Calculated properties

Calculations on triclinic ordered GeSe₀.₂₅S₀.₇₅ (P1̄) with r²SCAN+rVV10 yield a normalized first moment of the occupied S 3p projected density of states about the VBM of -3.56 eV.

Calculations on monoclinic Cu₃MnO₁₆P₄ (Pm) with HSE06 yield a hole density-of-states effective mass of 3.2 mₑ and an effective valence band density of states (300 K) of 1.5e+20 cm^-3.

Calculations on orthorhombic F₅Mg₂O₂ (Cmmm) with r2SCAN yield an energy offset ΔE to the next same-spin valence band of 0.11 eV and an E_VBM − E_VBM(opposite spin) of 0.05 eV.

Calculations on monoclinic In₃NbTi₆ (P2₁/m) with r2SCAN yield a local magnetic moment on Nb of -0.10 Bohr magnetons.